DFT results

Within PBEsol, the (100) surface of intermetallic VCoPtPd (I-4m2, #119) (d_slab = 7.5 Å) (remark: doubtful) is found to have a mean distance to the nearest neighbour of 2.536 Å, a distance between the film's outermost nuclei of 5.768 Å and a shortest distance between two atoms of 2.501 Å.

The (11-20) surface of niobium gallium carbide (Nb2GaC) (R-3m, #166) (d_slab = 7.8 Å) was studied in r2SCAN, where its mean distance to the nearest neighbour equals 2.285 Å, its distance between the film's outermost nuclei equals 6.277 Å and its shortest distance between two atoms equals 2.081 Å.

The (11-20) surface of Sc2InSe (scandium indium selenide) (R-3m, #166) (d_slab = 5.4 Å) was studied in r2SCAN, where its mean distance to the nearest neighbour equals 2.727 Å, its distance between the film's outermost nuclei equals 4.241 Å and its shortest distance between two atoms equals 2.602 Å.

The (100) surface of Zr6B2CS3 (C2/m, #12) (d_slab = 22.5 Å) was studied in r2SCAN, where its mean distance to the nearest neighbour equals 2.420 Å, its distance between the film's outermost nuclei equals 20.68 Å and its shortest distance between two atoms equals 2.255 Å.

Within r2SCAN+D3(BJ), an ultrathin sheet of VMoNbS6 (vanadium molybdenum niobium sulfide) (Cm, #8) (2 layers thick) is found to have a mean distance to the nearest neighbour of 2.374 Å, a height between the outermost atoms of 9.166 Å and a mean spacing of the layers of 6.009 Å.

The (11-20) surface of Ca2SnTe3 (calcium tin telluride) (P-3m1, #164) (d_slab = 4.5 Å) was studied in HSE06, where its mean distance to the nearest neighbour equals 2.962 Å, its distance between the film's outermost nuclei equals 2.514 Å and its shortest distance between two atoms equals 2.888 Å.

The (110) surface of intermetallic Zr5TiZn4 (P4/mmm, #123) (d_slab = 9.2 Å) was studied in r2SCAN, where its mean distance to the nearest neighbour equals 2.818 Å, its distance between the film's outermost nuclei equals 7.075 Å and its shortest distance between two atoms equals 2.746 Å.

Within PBEsol, a (10-10) film of Y3NiIn5 (about 13 Å thick (on the ordered crystal's own axes), with Tl for the outermost In) is found to have a mean distance to the nearest neighbour of 2.826 Å, a height between the outermost atoms of 11.37 Å and a distance from a replaced site to the nearest atom of the rest of the film of 3.034 Å.

Within HSE06, the (100) surface of KRb2OCl (Cmcm, #63) (d_slab = 8.2 Å) is found to have a mean distance to the nearest neighbour of 2.682 Å, a distance between the film's outermost nuclei of 7.089 Å and a shortest distance between two atoms of 2.506 Å.

Within HSE06, the (11-20) surface of KZnP (potassium zinc phosphide) (P63/mmc, #194) (d_slab = 4.0 Å) is found to have a mean distance to the nearest neighbour of 2.528 Å, a distance between the film's outermost nuclei of 4.140 Å and a shortest distance between two atoms of 2.220 Å.

The (11-20) surface of intermetallic BaPtAl2 (R3m, #160) (d_slab = 10.9 Å) was studied in r2SCAN, where its mean distance to the nearest neighbour equals 2.697 Å, its distance between the film's outermost nuclei equals 10.04 Å and its shortest distance between two atoms equals 2.452 Å.

The (100) surface of CsNa2CuS2 (cesium sodium copper sulfide) (I4/mmm, #139) (d_slab = 9.9 Å) was studied in PBEsol, where its mean distance to the nearest neighbour equals 2.492 Å, its distance between the film's outermost nuclei equals 7.575 Å and its shortest distance between two atoms equals 2.104 Å.

Within r2SCAN, the (001) surface of ReSeTe (F-43m, #216) (d_slab = 15.3 Å) is found to have a mean distance to the nearest neighbour of 2.552 Å, a distance between the film's outermost nuclei of 13.44 Å and a shortest distance between two atoms of 2.383 Å.

The (100) surface of CoTiGeSi (Pmn21, #31) (d_slab = 3.8 Å) was studied in r2SCAN, where its mean distance to the nearest neighbour equals 2.343 Å, its distance between the film's outermost nuclei equals 2.513 Å and its shortest distance between two atoms equals 2.263 Å.

Within r2SCAN, the (311) surface of L12 Ru3Nb (Pm-3m, #221) (d_slab = 7.0 Å) is found to have a mean distance to the nearest neighbour of 2.566 Å, a distance between the film's outermost nuclei of 5.540 Å and a shortest distance between two atoms of 2.498 Å.

Within r2SCAN, the (110) surface of intermetallic MgZr2Pt (P4mm, #99) (d_slab = 11.7 Å) is found to have a mean distance to the nearest neighbour of 2.826 Å, a distance between the film's outermost nuclei of 9.583 Å and a shortest distance between two atoms of 2.694 Å.